First-principles data

Compound; Theory; Lowest zone-center optical phonon frequency (negative if imaginary) [cm⁻¹]
L12 LaPb3; MACE-MPA-0 (machine-learned potential); 46.30